Crystal; Symmetry; System; Method; Remark; Result
ZrTe; P-6m2; (11-20) surface, 15.2 Å film; PBE; -; density of states within about 0.2 eV of the Fermi level 0.501 states/eV per atom
nickel palladium silicide (NiPdSi); F-43m, No. 216; (110)-oriented surface, film thickness 9.8 Å; PBE; -; density of states within about 0.2 eV of the Fermi level 0.483 states/eV per atom
Ru-Pt compound RuPt; Pmn2₁, No. 31; -; PBEsol; -; density of states within about 0.2 eV of the Fermi level 1.193 states/eV per atom
C54-TiSi₂ (001) surface; -; film thickness 6.4 Å; PBE; -; density of states within about 0.2 eV of the Fermi level 0.881 states/eV per atom
BC8 Ge (110) surface; -; slab thickness 9.8 Å, H-passivated; PW91; -; density of states within about 0.2 eV of the Fermi level 0.024 states/eV per atom
RuNiAl2; P4/mmm; (110) surface, 10.5 Å film; r2SCAN; -; density of states within about 0.2 eV of the Fermi level 0.474 states/eV per atom
strontium gold silicide (SrAuSi₃); I4mm, No. 107; (100)-oriented surface, film thickness 4.4 Å; r2SCAN; -; density of states within about 0.2 eV of the Fermi level 0.477 states/eV per atom
B2 FeTi (110) surface; -; film thickness 8.2 Å; PBEsol; doubtful; density of states within about 0.2 eV of the Fermi level 0.960 states/eV per atom
Ti₂SiGe₃ (100) surface; C2, No. 5; film thickness 8.6 Å; PBE; -; density of states within about 0.2 eV of the Fermi level 0.513 states/eV per atom
Li-Cd-Pt-Sn compound LiCdPtSn; F-43m, No. 216; -; WC; -; "density of states within about 0.2 eV of the Fermi level 0.243 states/eV per atom; mean Fermi velocity 10.53 10⁵ m/s"
Au-Cu-Sn compound AuCuSn₂; P312, No. 149; (11-20)-oriented surface, film thickness 11.0 Å; PBEsol; -; density of states within about 0.2 eV of the Fermi level 0.434 states/eV per atom
Pt-Pd compound Pt₂Pd₃; Immm, No. 71; (110)-oriented surface, film thickness 9.1 Å; PBE; doubtful; density of states within about 0.2 eV of the Fermi level 2.031 states/eV per atom
B20 MnSi (001) surface; -; film thickness 4.5 Å; BLYP; -; "density of states within about 0.2 eV of the Fermi level 0.644 states/eV per atom; spin polarisation near the Fermi level -24.81 %; largest spin moment on one atom 2.879 μB"
tantalum niobium nitride (TaNbN); P3m1, No. 156; (11-20)-oriented surface, film thickness 4.6 Å; PW91; -; density of states within about 0.2 eV of the Fermi level 0.752 states/eV per atom
Ti-Co-Cu compound TiCoCu₂; Pmmm, No. 47; (110)-oriented surface, film thickness 6.5 Å; revPBE; doubtful; "density of states within about 0.2 eV of the Fermi level 0.980 states/eV per atom; largest spin moment on one atom 0.943 μB"
orthorhombic Cu2GeSe3; Imm2; (100) surface, 8.1 Å film; PBE; doubtful; density of states within about 0.2 eV of the Fermi level 0.152 states/eV per atom